First-principles data

Q: What does r²SCAN+rVV10 give for the (100) K3GaTe3 surface in P21/c, No. 14 (top layer KTe, then K)?
A: The average surface stress (f_xx + f_yy)/2 (positive in tension) is 0.2 N/m.

Task: estimate the r²SCAN+rVV10 result for palladium ditelluride (PdTe2) in Cmc21, No. 36.
Answer: minimum palladium–tellurium bond distance d_min 2.70 angstrom

Q: What does HSE06 give for the (111) SrPdO3 surface in C2221, No. 20 (top layer O, then SrO, from the bulk band edges)?
A: The ionization potential is 6.10 eV.

Q: What does r²SCAN with HSE06 band edges give for interstitial La in orthorhombic lanthanum tantalate (Δμ at the growth limit of lowest defect ΔH_f) (remark: further charges may be stable; The perfect crystal gains by a distortion that a defect or a carrier set off in another calculation, so it is probably unstable at 0 K, and these numbers are for the undistorted form)?
A: The formation energy in the +3 charge state with the Fermi level at the valence band maximum is -8.06 eV.

Task: estimate the r²SCAN+rVV10 result for the (111) Ag2CdSnSeS3 surface in Cm, No. 8 (top layer Ag, then S, from the bulk band edges).
Answer: ionization potential 5.78 eV

Q: What does r²SCAN give for the (103) ThCr2Si2-type BaCo2As2 surface (top layer Co, then As)?
A: The local magnetic moment of the topmost Co atoms is 1.70 μ_B.

Task: estimate the HSE06 result for the (001) Ruddlesden-Popper Sr2MnO4 surface (top layer O, then Sr, from the bulk band edges).
Answer: electron affinity 2.25 eV

Task: estimate the r²SCAN+rVV10 result for Ag2Cu2Cl5 in P21/m, No. 11.
Answer: layer thickness z_max − z_min from atomic coordinates 6.59 angstrom, layer-to-layer distance in the crystal 8.25 angstrom and distance of closest approach between atoms of different layers 3.36 angstrom

Q: What does r²SCAN give for a random solid solution of (ScxLu1−x)2O3 (x = 0.896) in Ia-3, No. 206?
A: The enthalpy of formation is -3.85 eV atom⁻¹.

Task: estimate the r²SCAN result for CuAl3P2Se2 in P-4m2.
Answer: minimum aluminum–phosphorus bond distance d_min 2.37 angstrom and minimum copper–selenium bond distance d_min 2.40 angstrom

Task: estimate the r²SCAN with HSE06 band edges result for a Li vacancy defect in lithium orthothioborate (Li3BS3) in Pnma, No. 62 (crystallographic site 8d, x/a = 0.17, y/b = 0.51, z/c = 0.6) (remark: further charges may be stable).
Answer: N_unpaired (q = 0) 1 and N_unpaired (q = -1) 0.00

Task: estimate the r²SCAN result for a dilute Si impurity in dicobalt nitride (Co2N) in Pnnm, No. 58 (remark: it replaces Co; with a chemical potential of 0.0 eV for the replaced atom).
Answer: enthalpy of solution from the pure element 0.07 eV

Q: What does HSE06 give for the (0001) SrMoF6 surface in R-3, No. 148 (top layer Sr, then 3 F, from the bulk band edges)?
A: The electron affinity is 3.77 eV.

Q: What does r²SCAN give for the (110) Hg2ZnS3 surface in Cmc21, No. 36 (top layer HgS, then HgS, from the bulk band edges)?
A: The electron affinity is 5.07 eV.

Q: What does r²SCAN+U give for the (10-11) huntite-type lanthanum iron borate surface (top layer O, then O and B, from the bulk band edges)?
A: The electron affinity is 4.11 eV.

Q: What does r²SCAN+rVV10 give for the (100) face of indium monofluoride (InF) in P4/nmm, No. 129 (top layer a half layer of InF, then InF)?
A: The work function Φ is 3.67 eV.

Task: estimate the r²SCAN+rVV10 result for EuYbH2I2 in P4mm.
Answer: enthalpy of formation -1.29 eV atom⁻¹

Q: What does HSE06 give for Si on Al's site in GaAl3Sb4 in P-43m?
A: The (0/+) charge transition level above the VBM is 1.11 eV and the (0/+) charge transition level below the CBM is 0.01 eV.

Q: What does r²SCAN give for the (011) HfZr2IrAu2Al3 surface in Amm2, No. 38 (top layer Zr, then Au and, on the other side, top layer Hf, then Au)?
A: The average surface formation energy is 1.95 J/m2 and the mean tensile surface stress τ (in-plane average) is 0.9 N/m.

Task: estimate the HSE06 result for the (10-11) surface of SrCa2O3 in P-3m1 (ending in half a plane of Sr over O, from the bulk band edges).
Answer: electron affinity -0.84 eV

Q: What does HSE06 give for Ga at the Zn position neighboring an O vacancy defect in wurtzite zinc oxide in P63mc, No. 186?
A: The metastable (2+/3+) charge transition level above the VBM is 1.71 eV, the metastable (2+/3+) charge transition level below the CBM is 0.82 eV, the metastable (+/2+) charge transition level above the VBM is 0.81 eV and the metastable (+/2+) charge transition level below the CBM is 1.72 eV.

Q: What does HSE06 give for Se at the P position neighboring Zn at the In position in cubic indium phosphide in F-43m, No. 216 (remark: shallow levels aren't counted)?
A: The energetically favoured charge state throughout the gap is 0 e.

Task: estimate the r²SCAN with HSE06 band edges result for antisite Lu on the Nb sublattice in lutetium niobate (LuNbO4) in P2/c, No. 13.
Answer: (-/0) charge transition level above the VBM 1.16 eV, (-/0) charge transition level below the CBM 3.82 eV, (2-/-) charge transition level above the VBM 1.30 eV and (2-/-) charge transition level below the CBM 3.67 eV

Q: What does DD-RSH-CAM give for interstitial Te in B1 barium telluride (remark: further charges may be stable)?
A: The (0/2+) charge transition level above the VBM is 0.51 eV, the (0/2+) charge transition level below the CBM is 2.25 eV, the (2-/0) charge transition level above the VBM is 2.70 eV and the (2-/0) charge transition level below the CBM is 0.06 eV.